According to r2SCAN, an In atom (bonded to 5 O; 3.87 Å from the defect) at interstitial H (charge -1; as H on metal; nearest metals Ga at 1.7 Å, Zn at 1.7 Å, Ga at 3.0 Å, In at 3.3 Å and Ga at 3.4 Å) in amorphous-phase InGaZnO$_{4}$ (remark: not checked against measurements; a learned potential made the glass; the structure isn't a minimum in HSE06; usually not the lowest form at this charge; without the cell's charged background, about 0.2 eV higher per unit of positive charge; with the core hole its sign may differ) has an initial-state In 1s core-level shift (CLS) from the mean In binding energy in the defect-free film of 0.60 eV and an initial-state In 1s core-level binding energy shift relative to the same atom in the defect-free structure of 0.13 eV.